PBEsol+DMFT gives Sr2MnTeO6 in I4/m (remark: not the ground state) a max. long-lived d moment (PM state) of 4.770 Bohr magnetons and a max. instantaneous d moment of 4.794 Bohr magnetons. PBEsol+DMFT predicts that 1T-TiSe2 in P-3m1 (+4.5% shear strain between [1-100] and [0001]) has a max. long-lived d moment (PM state) of 0.000 Bohr magnetons, a max. instantaneous d moment of 1.471 Bohr magnetons and a quasiparticle mass enhancement factor m*/mb of 1.096. PBEsol+DMFT gives La2Ni2O3N in Fmmm a max. long-lived d moment (PM state) of 0.341 Bohr magnetons, a max. instantaneous d moment of 1.044 Bohr magnetons and a quasiparticle mass enhancement factor m*/mb of 2.017. PBEsol+DMFT predicts that LaNi2P2 in I4/mmm has a max. long-lived d moment (PM state) of 0.035 Bohr magnetons, a max. instantaneous d moment of 0.983 Bohr magnetons and a quasiparticle mass enhancement factor m*/mb of 1.177.